First-principles data

With HISS, we obtain for a (010) slab of AlAgZr (Cmcm) (8.0 Å film) a calculated E$_{gap}$ of 0.00 eV.
Calculations on Fe$_{4}$MoNb$_{3}$Ti$_{4}$ (P2/m) with MACE-MPA-0 (machine-learned potential) yield an average volume per atom of 15.4 Å³/atom.
Calculations on a neutral native tin interstitial (Sn$_{\mathrm{i}}$) in SnSc$_{2}$N (P6$_{3}$/mmc) (32-atom cell) with DFT-PBEsol yield a DOS within ~0.4 eV of E$_{F}$ of 0.392 states/eV per atom.
With DFT-HSE06, we obtain for Ta$_{3}$Sc$_{2}$C$_{4}$ (C2/m) a DOS within ~0.2 eV of E$_{F}$ of 0.242 states/eV per atom.
With r2SCAN+rVV10, we obtain for a (001) slab of CoY$_{3}$ (Pnma) (12.3 Å film) an E$_{vac}$ − E$_{F}$ of 3.43 eV.
Calculations on InAgSe$_{2}$ (R-3m) with HSEsol yield a calculated ε(lowest unoccupied) − ε(highest occupied) of 0.096 eV.
Calculations on a (100) slab of ordered AlAs$_{0.2}$Sb$_{0.8}$ (Imm2) (8.6 Å film) with HSE12s+SOC (remark: doubtful: it includes the strain energy of another functional's geometry) yield a surface energy of 0.65 J m-2.
With AM05, we obtain for a gold-for-indium substitution (AuIn) in corundum-type In$_{2}$O$_{3}$ (1 in 12) (remark: doubtful: it includes the strain energy of another functional's geometry) a substitutional energy of 5.40 eV.